Formula; Space group; Case; Theory; Remark; Result
the first intermediate in the aqueous cleavage of the Ge-O bond of GeH(SiH3)2-OH (a cluster model of SiGe) by HF2⁻; -; "3 further explicit waters, etchant at 1 mol/L, associative path; at this point: adduct"; ωB97M-V/SMD//B3LYP-D4; -; "bond order (Wiberg) of the Ge–O linkage to the departing fragment 0.52; IAO net charge q(Ge) of the central atom 0.49 e; q_IAO(leaving O) -0.82 e; Wiberg bond order (WBO) of the new germanium–fluorine bond 0.19"
In-Ga-O in the amorphous phase (In:Ga at. ratio 1:5); -; "Ga atom (with a share of the trapped electrons; neighbours O at 1.89, 1.91 and 2.03 Å; nearest metal Ga at 2.44 Å; 2.77 Å from the defect) at interstitial H (charge -1; as a hydroxyl; nearest metals Ga at 2.2 Å, In at 2.6 Å, Ga at 2.8 Å, Ga at 2.8 Å and Ga at 3.1 Å)"; HSE06 ΔSCF on r²SCAN geometries; "not checked against measurements; a learned potential made the glass; metals trap two of the electrons, and in HSE06 such forms are almost never as stable as charge +1; includes a lasting rearrangement of the glass; without the cell's charged background, about 0.2 eV higher per unit of positive charge"; gallium 2p core-level binding energy minus its mean value in the film without defects -0.48 eV
Sn_4 on Si(111) terminated with 1 ML CH3, counted as one CH3 per top Si atom; -; unreacted on the surface; PBEsol; the same calculation in r2SCAN+rVV10 missed its lab check; energy of the non-flat (heaped or upright) geometry referenced to the flat-lying geometry 0.08 eV
zinc-blende GaAs; F-43m; Mg on Ga's site next to a vacancy of As, in its lowest form at each charge; HSE06; -; "lowest principal elastic dipole moment at charge 0 (positive sign: defect expands the lattice) -6.7 eV; intermediate principal elastic dipole component, charge 0 (sign convention: positive = expansive) -3.5 eV; largest principal value of the elastic dipole tensor in charge state 0 (positive for lattice expansion) -0.7 eV"
Si0.5Ge0.5(100) with OH and H coadsorbed at the Si and Ge sites, respectively, of every dimer, on alternate sides of the row; -; "C atom (in C2H5Zn; bonded to 3 H and C) of reacted ZnEt2 (split into C2H5Zn (on Ge and O) and C2H5 (on Si)), θ = 0.82 nm⁻²"; HSE06 ΔSCF on r²SCAN+rVV10 geometries; "its lab check passed, but had no case like this; one random arrangement of the alloy; other products may be lower"; E_B(C 1s) (adsorbate-free surface E_vac = 0, calibrated to one experimental line) 289.60 eV
HfC (hafnium carbide); Fm-3m; (111) cleavage, interlayer spacing 1.34 Å at the cut, Hf termination on one face and C on the other; r²SCAN+rVV10 on r²SCAN geometries; "not checked against measurements; r2SCAN probably overstates the clean faces' magnetism; may depend on the slab's thickness"; ideal work of separation to form two surfaces relaxed with (1×1) periodicity 11.07 J/m^2
tetragonal PbTiO3; P4mm; interstitial Ag; r²SCAN with HSE06 band edges; "a further charge may be stable; a lower state may be missing"; "maximum stable charge state, q_max 3 e; lowest value of q among the stable charge states 0.00 e"
AlOs; Pm-3m; suspended (110)-oriented film, 1.48 nm in thickness,, 7 atomic layers thick, [1-10] transport direction, T = 300 K; PBEsol + non-self-consistent spin-orbit coupling on rescaled r²SCAN geometries; not checked against measurements; "ballistic conductance divided by width (G_b/W) 15.4 G₀/nm; specific ballistic conductance G_b/A 0.806 ×10¹⁵ S/m²; ballistic conductance per unit area relative to bulk 0.645; relative conductivity σ/σ_bulk (constant-τ approximation, same τ for both) 0.476"
adsorbate-free Cu (100) facet; -; intact adsorbed C2H4, θ = 0.99 nm⁻²; r²SCAN on r²SCAN+rVV10 geometries; -; WF after adsorption 4.10 eV
cubic indium phosphide; F-43m; H_i–Va_In, charge -1, spin 1/2, about Cs symmetry, nucleus: In with 4 P at 2.54 to 2.57 Å, 2.56 Å from the atom with the most spin, mean of 2 alike; DD-PBE0 on HSE06 geometries; -; net spin within the atom's Voronoi cell 0.005 electrons
an O vacancy with added N near the interface of amorphous Al2O3 on ZnO(11-20); -; 0.5 Å into the amorphous Al2O3 from interface 1; HISS; "one site in one model; includes a wider rearrangement of the stack; the same calculation in HSE06 missed its lab check"; "+3/+2 trap level above the ZnO valence band edge 1.25 eV; +2/+1 trap level above the ZnO valence band edge 1.34 eV; +1/0 trap level above the ZnO valence band edge 2.17 eV"
reaction SiH* → H* + Si* on Si-terminated Mo3Si(110) precovered with 8.9 C per nm²; -; supercell area of 1.35 nm²; harmonic transition-state theory on optB88-vdW//rev-vdW-DF2; "the same calculation in rev-vdW-DF2 missed its lab check on clean surfaces' barriers; the surface itself rearranges; the layer rearranges into a higher form than its reference, and a lower one may exist; an adsorbed atom has sunk below the surface; an adsorbed state may be short-lived; the barrier may be far too high, as the path may not begin at the reactant's lowest pose; may include a further rebuilding of the surface"; lg(k_rev/s⁻¹) at 300 °C, site-normalised, unit coverages 2.5